DFT results

formula  symmetry  experiment  method  remark  result
C28H12F4N4O2S2  P-1  -  r2SCAN+rVV10  -  electron effective mass m* 1.90 m_e
AlNSBr3  P21/c  -  r2SCAN+rVV10  -  E_form -0.69 eV per atom
Ba2Sr4Sb3F2  I4/mmm  -  r2SCAN+rVV10  -  unscreened intraband plasma energy 1.65 eV; lowest bare plasma energy over all polarisations 0.58 eV; position of the lowest plasmon resonance 8.84 eV; solar absorptivity of the opaque material 74 %; luminous transmittance of a 10 nm thick film 61 %; width of the photon-energy range with hyperbolic dispersion 0.19 eV
Y8As3S4  C2/m  -  r²SCAN  -  interband imaginary permittivity ε″ at 3 eV 5.1; interband imaginary permittivity ε″ at 5 eV 5.7
TiRh2Au  P4/mmm  -  r²SCAN  -  average Bader volume of Ti 9.2 Å3; average Bader volume of Rh 16.0 Å3; average Bader volume of Au 17.8 Å3
Cr2F7  Imma  -  r2SCAN+U  -  second-order elastic constant C11 140 GPa; second-order elastic constant C12 46.0 GPa; second-order elastic constant C13 15.1 GPa; second-order elastic constant C22 132 GPa; second-order elastic constant C23 28.9 GPa; second-order elastic constant C33 18.9 GPa
Ce6B2C3Br3  P2/m  -  r²SCAN  -  absorption cross section per unit volume of a small sphere in water from 400 to 700 nm 16 μm²/μm³; absorption cross section per unit volume of a small sphere in water from 700 to 1350 nm 8.9 μm²/μm³
GeTa3S6  P63/mcm  -  r²SCAN  -  Ge-4s N(EF) per eV per Ge atom 0.011; Ge-4p N(EF) per eV per Ge atom 0.091; Ta-5d N(EF) per eV per Ta atom 0.62; S-3p N(EF) per eV per S atom 0.068
calcium metagermanate  I41/a  density = 4.44 g/cm³ (garnet)  r²SCAN  -  formation energy relative to the convex hull 0.0 meV atom⁻¹; cohesion energy 5.43 eV per atom; density ρ 4.41 g/cm³
Tl2BaRuF8  P2/m  -  r2SCAN shifted to the HSE06 gap  -  theoretical absorption edge offset above Eg 0.99 eV; threshold energy for direct absorption of 10 per micrometer 3.86 eV; direct-transition absorption coefficient α(589 nm) 0.00 per μm; ideal solar conversion efficiency of a 0.5 micron thick PV cell without phonon-assisted absorption 2.3 %
RbTl2PuI6  R3  -  r2SCAN+rVV10  -  net magnetic moment μ 0.50 μB/atom
K3Y3TiSe8  R-3m  -  r2SCAN+rVV10  -  3p orbital population per K atom (occupied states) 6.0; band center ε_3p − E_VBM of occupied K states -13.36 eV; 4d orbital population per Y atom (occupied states) 1.8; 3d orbital population per Ti atom (occupied states) 2.5; band center ε_3d − E_VBM of occupied Ti states -2.30 eV; 4p orbital population per Se atom (occupied states) 4.8
TiV2Si2  P4/mbm  -  r²SCAN  -  second-order elastic constant C11 372 GPa; second-order elastic constant C12 109 GPa; second-order elastic constant C13 105 GPa; second-order elastic constant C33 298 GPa; second-order elastic constant C44 132 GPa; second-order elastic constant C66 132 GPa
PbTm2Se4  Pnma  -  HSE  4f levels left out  theoretical energy gap 2.63 eV
Eu2VMoO6  P-1  -  r2SCAN+U  -  mean Bader charge on europium atoms 1.84 e; mean Bader charge on vanadium atoms 2.00 e; mean Bader charge on molybdenum atoms 2.29 e; mean Bader charge on oxygen atoms -1.33 e
Pd4AgZn15  P4/mmm  -  r²SCAN  -  interband imaginary permittivity ε″ at 0.5 eV 62; interband imaginary permittivity ε″ at 0.75 eV 26; interband imaginary permittivity ε″ at 1 eV 9.3; interband imaginary permittivity ε″ at 1.25 eV 4.3; interband imaginary permittivity ε″ at 1.5 eV 4.6; interband imaginary permittivity ε″ at 2 eV 12
LaZnGa4  P6/mmm  -  r²SCAN  -  E_form -0.40 eV per atom
CsTlY2S4  P-6m2  -  r2SCAN+rVV10  -  electron effective mass m* 0.79 m_e
AgVP2O7  P21/c  -  r2SCAN+U  -  mean Bader charge on silver atoms 0.75 e; mean Bader charge on vanadium atoms 2.08 e; mean Bader charge on phosphorus atoms 3.88 e; mean Bader charge on oxygen atoms -1.51 e
Sr2Pb2GdCu3O8  P4/mmm  -  r²SCAN  -  electron DOS effective mass 1.5 m_e; 300 K effective density of conduction-band states NC 4.5e+19 per cm³; spacing of the two lowest conduction bands in the spin channel of the CBM 0.00 eV; mh* 0.61 m_e; m*_DOS,h 2.7 m_e; valence-band effective DOS at room temperature 1.1e+20 per cm³
Zr5AlSb2  I4/mcm  -  r²SCAN  -  interband imaginary permittivity ε″ at 3 eV 11; interband imaginary permittivity ε″ at 5 eV 8.8
MgPtO2  Cmmm  -  r²SCAN  -  shortest Pt–O bond length 1.99 angstrom; shortest Mg–O bond length 2.01 angstrom
Ca2CuIn8  P4/mmm  -  r²SCAN  -  width of the photon-energy range with hyperbolic dispersion 0.00 eV; mean imaginary part of the interband dielectric function from 800 to 2500 nm 63
RbPuAu2Sb2  P-3m1  -  r2SCAN+rVV10  -  E_form -0.67 eV per atom